First-principles data

Formula, Space group, Case, Functional, Result
tetragonal TaRhO4, "I41md, No. 109", temperature: 300, r2SCAN, lattice thermal conductivity in its best direction at 300 K by the Boltzmann equation in r2SCAN 15.50 W/(m K); mean lattice thermal conductivity with one isotope of each element at 300 K by the Boltzmann equation in r2SCAN 15.20 W/(m K); share of the heat-carrying phonons' scattering that is by four-phonon collisions at 300 K by the Boltzmann equation in r2SCAN 4.3 %; free path beyond which half of the heat is carried at 300 K by the Boltzmann equation in r2SCAN 91.3 nm; lattice thermal conductivity along a at 300 K by the Boltzmann equation in r2SCAN 15.04 W/(m K); lattice thermal conductivity along b at 300 K by the Boltzmann equation in r2SCAN 15.04 W/(m K)
rhombohedral InY4TlTe8, "R-3m, No. 166", -, vdW-DF3-opt2, density 6.02 g/cm³; energy above competing phases 97 meV/atom; states at Fermi level 0.57 per eV per atom
Cu3Hg2Ga3Ge4Te16, P-4, -, r2SCAN, bulk modulus 31 GPa
LiMoO2, P-1, "temperature: 900, bands: hse06, carriers: electrons, doping: 19", strained cells' stresses (r2SCAN), "longitudinal modulus, as AMSET was given it 304 GPa"